Crystal  Case  Method  Remark  Back-bond strength as mean ICOHP before modification, Ni–Al bonds that stay intact at surface Ni bonding to 1 added N [eV]
initially unpassivated NiAl(110) with nitrogen adsorbed to an areal density of 17.3 atoms/nm²  surface area of 0.92 nm² per cell  r²SCAN+rVV10  a rebuilt layer, which a real surface needn't reach; from a provisional projection; r2SCAN+rVV10's magnetism here may be an artefact  -1.30